Simulation summary

According to r²SCAN+rVV10, a top Hf atom (originally bonded to 4 O and 3 Cl) carrying 2 C2H5 (the surface has 2 Cl fewer) on chlorinated m-HfO2(-111) with 9.2 Cl/nm² (1.31 nm² cell) (remark: includes the strain of a crowded layer) has a Bader partial charge on the hafnium atom of 2.37 e, a Σq_Bader over the ligands of -0.94 e, an outward movement of the Hf atom of 2.51 Å, a shortest Hf–surface bond length of 2.10 Å and a number of remaining Hf–surface bonds of 4.